Calculated properties

With HSE06+D3(BJ)-ATM, we obtain for O6 Sc1 Ti1 Y2 [I4/m] a maximum atom-resolved spin moment of 0.520 μ_B.
Calculations on cadmium(II) sulfide [P6₃mc] (constrained to the CdSe lattice) with PBEsol yield a mean NN distance of 2.634 Å and an average S-site bond length (4 nearest neighbors) of 2.637 Å.
Calculations on VPtNi [Imm2] (+2% uniaxial strain along [100]) with PBEsol yield a density of states N(E) averaged over approximately E_F ± 0.2 eV of 0.828 states/eV per atom, an avg. Fermi velocity v_F of 3.347 10⁵ m/s, an E_strain of 4.459 meV atom⁻¹ and an axial stress under uniaxial loading (tensile positive) of 4.983 GPa.
With r2SCAN, we obtain for As2 Au1 Mn1 Sr1 [I-4m2] a magnetic moment of 0.83 μB/atom.